Calculated properties

HSE06 run on bulk 2H-tungsten diselenide, N–vacancy pair moving on the Se sublattice, -1 charge state finished: migration energy for two-dimensional diffusion in the (0 0 1) plane = 2.83 eV, max. ETS over solute jumps = 2.83 eV
RPA+ on r2SCAN's orbitals run on wurtzite gallium nitride, diffusion of interstitial Na, +1 charge state (remark: this method missed its lab check) finished: migration energy Em parallel to [0 0 1] = 2.54 eV